DFT (r2SCAN) run on Hf2TiPt9 (#164), -2.25% (0001) biaxial strain finished: strain normal to the (0001) plane = 1.639 %
PET-OMat-S (machine-learned potential) run on Al2In2PAsSb2 (#42), uniaxial strain ε = +1% along [100] (remark: without LO-TO splitting) finished: top optical phonon = 342 cm⁻¹
hybrid DFT (HSE06) run on CdTl2Cl2 (#139) finished: computed band gap = 2.3 eV
GFN1-xTB (tight binding) run on GaAl3As2PSb (#6), -1% (001) biaxial strain finished: lowest optical phonon at the zone centre (negative if imaginary) = -36.26 cm⁻¹
hybrid DFT (HSE06) run on VSiW (#107) finished: volume = 14 Å³ per atom
DFT-PBEsol run on BaInBO3F2 (P63/m) finished: volume = 13 Å³ per atom
DFT-PBEsol run on V3Al (#123) finished: lowest optical phonon at the zone centre (negative if imaginary) = 183.1 cm⁻¹
SevenNet-0 (machine-learned potential) run on Ba2N2H (C2/c), -1% biaxial strain in the (001) plane finished: lowest optical phonon at the zone centre (negative if imaginary) = 66.36 cm⁻¹
DFT-PBEsol run on antiperovskite Ni3ZnC, +1.6% (001) biaxial strain, out-of-plane dimension fixed finished: density of states within about 0.2 eV of the Fermi level = 0.963 states/eV per atom, energy relative to the unstrained cell = 8.310 meV/atom, mean in-plane stress, positive in tension = 7.685 GPa
r2SCAN+SOC run on TaW5Nb2 (#139), constrained to the TaW5Mo2 lattice finished: computed band gap = 0.0 eV
PET-OMat-S (machine-learned potential) run on Hf2ZnGa (#38) finished: bulk modulus = 114 GPa
SCAN run on alpha-NaFeO2-type SrHfN2, +2% (0001) biaxial strain, out-of-plane dimension fixed finished: energy relative to the unstrained cell = 14.08 meV/atom, mean in-plane stress, positive in tension = 8.008 GPa
PET-MAD-S 1.6 (machine-learned potential) run on In2Ga2S2TeSe (#6) (remark: doubtful: it relaxed to a cell whose proportions differ from the given one's by over 8%) finished: bulk modulus = 24 GPa
evGW0@r2SCAN run on CdInPSe (#160) finished: computed band gap = 1.4 eV
hybrid DFT (HSE06) run on Ca2BiNbO6 (#12) finished: volume = 14 Å³ per atom
hybrid DFT (HSE06) run on Be2CuAlTe4 (I-42m), at 4.5 GPa finished: lowest optical phonon at the zone centre (negative if imaginary) = 74.85 cm⁻¹